| Formula | Space group | Case | Method | Remark | Magnetic moment [μB/atom] |
|---|---|---|---|---|---|
| hexagonal Cr3Fe3Sn2 intermetallic | P-6m2 | - | DFT (PBEsol) | - | 0.85 |
| hexagonal LiCo2Tl intermetallic | P63/mmc | - | DFT (PBE) | - | 0.67 |
| tetragonal iron oxide (FeO) | P42/mmc | at the lattice parameters of CuO | PBE+U | - | 2.00 |
| orthorhombic MnCu3 intermetallic | Cmmm | - | DFT (LDA) | not the ground state | 0.85 |
| Mn2RhCo | Fm-3m | - | DFT (PBEsol) | - | 2.01 |
| MnFePt3Ni3 | P-4m2 | - | WC | - | 1.19 |
| tetragonal Fe2CoPd5 intermetallic | P4/mmm | +1.5% (100) biaxial strain, out-of-plane dimension fixed | DFT (PBEsol) | - | 1.23 |
| tetragonal cesium cerium oxide (CsCeO2) | P4/mmm | uniaxially strained by +1% along [001] | DFT (r2SCAN) | doubtful: the run may have ended in a false, metastable or unconverged electronic or spin state | 0.07 |